Simulation summary

ZrHfSe4, ultrathin sheet, uniaxial strain of +3% parallel to the shortest primitive vector; DFT (LDA); lowest optical phonon at the zone centre (negative if imaginary) 50.90 cm⁻¹
Ti3HfSi4 (Pmmm), -2.25% [001] uniaxial strain; DFT (PBEsol); volume 15 Å³/atom